First-principles data

Within HISS, orthorhombic molybdenum hemicarbide (110) (Pbcn, #60) (11.1 Å film) is found to have a work function of 3.8 eV. As measured, Mo2C (phase not stated) has a work function of 4.74 eV.

Within DFT-r2SCAN, monoclinic Y2FeC2 (001) (C2/m, #12) (5.6 Å film) (remark: doubtful: the cell isn't fully relaxed) is found to have a work function of 2.2 eV.